DFT results

two-atom system of uncharged Li and Pb in free space, lowest-energy state found, separate α and β spatial orbitals; scalar-relativistic r²SCAN; ⟨S**2⟩ at r = 0.4 Å 0.76; ⟨S**2⟩ at r = 0.45 Å 0.76; ⟨S**2⟩ at r = 0.5 Å 0.76; ⟨S**2⟩ at r = 0.6 Å 0.76; ⟨S**2⟩ at r = 0.7 Å 0.76; ⟨S**2⟩ at r = 0.8 Å 0.75